Ni2Se3Te (space group R-3m, rhombohedral) by HSE06+D3(BJ) → mean density of states in a window of roughly ±0.4 eV centred on EF 0.349 states/eV per atom
AuIn3, thin (100)-oriented layer, approx. thickness 10 Å, Sn instead of the outermost In by HSE → computed energy band gap 0.0 eV
Ag3Al5 (space group P4/mmm) by r²SCAN → mean density of states in a window of roughly ±0.2 eV centred on EF 0.317 states/eV per atom
Ba2Cu2O3 (space group C2/m, monoclinic) by GGA-PBEsol (remark: without LO-TO splitting) → top zone-centre optical mode 769 1/cm
Ba8GeP8Sn3 (space group P1, triclinic) by r²SCAN → theoretical density 4.671 g/cm³, average nearest-neighbor distance ⟨dNN⟩ 2.743 Å, cell length a 7.675 Å, b 8.765 Å, c-axis length 9.718 Å, average bond length from Ge to its 3 closest atoms 2.427 Å
AcZn2VN4 (space group I-42m), (100) surface, 10.7 Å film by GGA-PBEsol → EA 4.3 eV
MgAl2O4 (space group R3m) by G0W0+BSE → RI at 589 nm (incl. excitons) 1.714 [lab value: MgAl2O4 (spinel, Fd-3m): refractive index 1.719 (at 589 nm, artificial)]
AlIrTaTc (110) (space group F-43m, cubic), thickness t = 6.5 Å by r2SCAN+SOC → mean density of states in a window of roughly ±0.2 eV centred on EF 0.688 states/eV per atom
Hf3Se6Te4Zr2 (space group P3m1, trigonal), Ta_Zr (site 1 of 2), 1 out of 6 by r2SCAN+D3(BJ) → cell length a 3.819 Å, c-axis length 32.24 Å, average distance from the dopant site to its 6 nearest neighbors 2.715 Å, volumetric strain based on volume per atom -1.063 %
Hf3Te8Ti, As_Te (next to 3 Hf) in a sheet, 1 out of 24 by r²SCAN → substitution energy E_sub 0.8 eV
Pt3S9SeSn2 (space group Cm, monoclinic), isolated sheet, 2-layer by HSE06+D3(BJ) → computed lowest direct bandgap 1.991 eV
LiTl2TiCl6 (space group R-3), (10-10) surface, 8.0 Å film by HSE → net magnetization 0.1 μB per atom